DFT results

crystal & space group & theory & theoretical band gap [eV] \\
\hline
MgHgZnS3 & Imm2 & HSE06 hybrid DFT & 2.28 \\